At the DFT (r2SCAN) level, orthorhombic ordered In0.75Ga0.25As0.5Sb0.5 in Pmm2 (under biaxial strain of +3% in the (001) plane) shows an E_strained − E_unstrained of 11.51 meV/atom and an avg. in-plane stress (+ = tension) of 1.949 GPa. At the MACE-MPA-0 (machine-learned potential) level, orthorhombic ZrSi2 in Cmcm (uniaxially strained by +1.5% along [100]) shows an E_strained − E_unstrained of 2.740 meV/atom and an axial stress under uniaxial loading (tensile positive) of 3.490 GPa. According to DFT (LDA), rhombohedral Sb4S3 in R-3m (under biaxial strain of +2% in the (0001) plane) has an E_strained − E_unstrained of 5.965 meV/atom and an avg. in-plane stress (+ = tension) of 1.889 GPa. At the MS-B86bl level, NaCaIrH6 in P4/nmm (+0.8% biaxial strain in the (001) plane) shows an E_strained − E_unstrained of 0.275 meV/atom and an avg. in-plane stress (+ = tension) of 0.624 GPa. At the MACE-MPA-0 (machine-learned potential) level, hexagonal Sc2MgN in P63/mmc (under biaxial strain of +3% in the (0001) plane) shows an E_strained − E_unstrained of 18.94 meV/atom and an avg. in-plane stress (+ = tension) of 5.389 GPa. According to Stillinger-Weber (force field), rhombohedral ordered HgS0.2Se0.2Te0.6 in R3m (under biaxial strain of +0.8% in the (0001) plane) has an E_strained − E_unstrained of 0.948 meV/atom and an avg. in-plane stress (+ = tension) of 0.617 GPa. At the MACE-MPA-0 (machine-learned potential) level, monoclinic NbTiSi4 in C2/m (under biaxial strain of -1.5% in the (001) plane) shows an E_strained − E_unstrained of 5.066 meV/atom and an avg. in-plane stress (+ = tension) of -3.719 GPa. At the PET-OMat-S (machine-learned potential) level, monoclinic Cu6Ag6RuCo3 in Pm (+1% axial strain along [100] at fixed cross-section) shows an E_strained − E_unstrained of 0.874 meV/atom and an axial stress under uniaxial loading (tensile positive) of 1.987 GPa.